(0 0 1) K1 O3 Tc1 surface (P2_1/m, monoclinic), 6.5-Å-thick slab by BEEF-vdW => electron affinity (EA) 2.84 eV
Al1 Cl3 (R-3, rhombohedral), sheet, 3 monolayers by r2SCAN+D3(BJ) => electron affinity (EA) 2.12 eV
(1 0 0) F1 Se2 Sr1 Y1 surface (P4/nmm, tetragonal), 6.1-Å-thick slab by HSE06 => electron affinity (EA) 4.84 eV
(0 0 1) beta-BiFeO3 surface (Pnma, orthorhombic), 5.4-Å-thick slab by HSE06 (remark: not the ground state) => electron affinity (EA) 2.67 eV
O3 Sn2 Zn1 (Pmn2_1, orthorhombic), sheet, 1-layer by r²SCAN => electron affinity (EA) 2.98 eV
(0 0 1) Ca2 F1 N1 surface (Fd-3m, cubic), 12.3-Å-thick slab by N12 => electron affinity (EA) 1.29 eV
(0 1 0) Bi1 Cl1 Mn1 S2 surface (Pnma, orthorhombic), 7.7-Å-thick slab by LDA (remark: not the ground state) => electron affinity (EA) 4.29 eV
(0 1 0) Al3 In1 Sb4 surface (Cm, monoclinic), 11.1-Å-thick slab by HSE12 => electron affinity (EA) 4.00 eV
(0 1 0) Al2 As3 Ga1 surface (Cmc2_1, orthorhombic), 10.4-Å-thick slab by LDA => electron affinity (EA) 4.14 eV
(1 1 0) Ag1 Bi1 Sr2 surface (Fm-3m, cubic), 11.2-Å-thick slab by HSE06 => electron affinity (EA) 2.77 eV
(1 1 0) Ba1 Po1 surface (Fm-3m, cubic), 7.5-Å-thick slab by sX-LDA => electron affinity (EA) 3.02 eV
(0 0 1) Cu1 K1 S1 surface (Pnma, orthorhombic), 15.5-Å-thick slab by HSE06 => electron affinity (EA) 2.08 eV
(1 1 0) Lu1 O4 Ta1 surface (C2/m, monoclinic), 11.3-Å-thick slab by GGA-PBEsol => electron affinity (EA) 2.59 eV
Hf1 O6 Si1 Sn2 (R3, rhombohedral), sheet, 1-layer by rMS-RPBEl => electron affinity (EA) 1.48 eV
(11-20) Al1 B1 N2 surface (R3m, rhombohedral), 7.1-Å-thick slab by LAK => electron affinity (EA) 2.34 eV
(1 0 0) Cd3 Se1 Te4 Zn2 surface (I-4m2, tetragonal), 8.8-Å-thick slab by BEEF-vdW => electron affinity (EA) 4.17 eV
(0 0 1) Au1 Cd1 Rb1 S2 surface (Pcca, orthorhombic), 10.4-Å-thick slab by GGA-PBEsol => electron affinity (EA) 3.06 eV
Pt1 S2 (P6_3mc, hexagonal), sheet, 2 monolayers by MS2 (remark: doubtful) => electron affinity (EA) 4.67 eV
(10-11) As2 Mg2 Sr1 surface (P-3m1, trigonal), 16.9-Å-thick slab by HSE06 => electron affinity (EA) 2.11 eV
(1 1 0) Al2 S1 Si1 surface (I-42d, tetragonal), 7.8-Å-thick slab by HSE06 => electron affinity (EA) 4.17 eV
(11-20) Hf1 O3 Pb1 surface (R-3, rhombohedral), 8.5-Å-thick slab by HSE06 => electron affinity (EA) 2.35 eV
BeZnS2, (11-20) film, about 7 Å thick ({110} on the underlying cubic axes), with Se for the outermost S by HSE06 => electron affinity (EA) 2.80 eV
(10-11) Cl6 Hf1 Rb2 surface (R-3, rhombohedral), 11.6-Å-thick slab by N12-SX => electron affinity (EA) 2.09 eV
Ba2AlSiP (P21/m), (010) surface, 17.3 Å film by LDA => electron affinity (EA) 2.95 eV